Calculated properties

Crystal & Symmetry & Case & Functional & Remark & Result \\
\hline
Pd6SnBi2 & Cm & Ga substituting for Sn, 1 in 4 & GGA-PBEsol & - & density of states within about 0.4 eV of the Fermi energy 0.417 states/eV per atom \\
strontium aluminum germanide (Sr₃Al₂Ge₄) & C2/m & - & r²SCAN & - & minimum atomic pair distance r_min 2.520 Å \\
intermetallic CoPt₃Ni₃ & Cm & - & r²SCAN & - & V/N 13.0 Å3/atom \\
intermetallic TiCu₂Al & P2/m & V_Ti⁰ defect, 36-atom supercell, referenced to the pure elements & MACE-MPA-0 (machine-learned potential) & - & ΔEf 1.50 eV \\
scandium rhodium copper boride (Sc₂Rh₄Cu₂B) & I4/mmm & Sc_Rh⁰ defect, supercell of 36 atoms & HSE & - & density of states within about 0.4 eV of the Fermi energy 0.205 states/eV per atom \\
calcium lead telluride (CaPb₂Te₃) & - & (010)-oriented film, thickness ≈ 10 Å, Sr substituted for the outermost Ca & SCAN+rVV10 & - & conduction band minimum below the vacuum level 3.34 eV \\
Sr2ZrMnO6 & Fm-3m & - & HLE16 & not the ground state & calculated largest energy gap near the Fermi level 0.650 eV; calculated electronic gap between occupied and empty levels 0.650 eV \\
ordered Ta₀.₂₅Nb₀.₇₅Ni & I4mm & - & MACE-MPA-0 (machine-learned potential) & - & shear sound speed (polycrystalline) 2.292 km/s; Debye temperature derived from elastic moduli 314.2 K \\